Compound	Space group	Theory	Remark	Theoretical band-gap energy [eV]	measured
YLuO₂S	P3m1	HSE06 hybrid DFT	-	4.2	-
columbite-type V₂MgO₆	-	r²SCAN+U	-	2.5	-
SnRb₆I₈	R3̄	DD-r²SCANH with spin-orbit coupling	-	4.7	-
GeNS	Pbcn	HSE06 hybrid DFT	-	3.1	-
ordered Ga₀.₂Al₀.₈P	Cmc2₁	DD-r²SCANH with spin-orbit coupling	-	2.8	-
ordered GeTe₀.₅Se₀.₅	R3̄m	G0W0 with spin-orbit coupling	-	0.4	-
Mg3ZnO4	Pm-3m	DD-RSH-CAM with spin-orbit coupling	-	6.2	-
Bi₃La₁₉Ba₅S₂₉	P1	r2SCAN meta-GGA	-	1.2	-
zincblende MnS	-	HSEsol	-	3.3	-
V₃BiO₉	C222₁	DD-r²SCANH with spin-orbit coupling	-	4.6	-
ErScZr2Ru4	P4/mmm	HSE06 hybrid DFT	4f levels left out	0.0	-
rocksalt SnTe	-	HSE06 hybrid DFT	-	0.2	band gap 0.3 eV (NaCl type)
Pt₄BeS₅	I4̄m2	HSE06 hybrid DFT	-	1.8	-
ordered Cs₁₄Hg₀.₅Zn₃.₅P₇	R3̄	HSE06 hybrid DFT	-	1.5	-
CuAlTe2	I-42d	HSE06+D3	-	2.3	band gap 2.06 eV (chalcopyrite, 300 K)
Li16Cu32GaGe3Si12	Im-3m	GGA-PBEsol	-	0.0	-